Simulation summary

With SevenNet-0 (machine-learned potential), we obtain for the V-Ni compound VNi5 in F-43m (on the lattice of ZrNi5) a frequency of the lowest Γ-point optical mode (negative values denote imaginary frequencies) of -69.16 cm-1.
With r²SCAN, we obtain for Pb6S3SeTe2 in C2/m (+5.4% shear strain between [010] and [100]) a frequency of the lowest Γ-point optical mode (negative values denote imaginary frequencies) of -52.05 cm-1.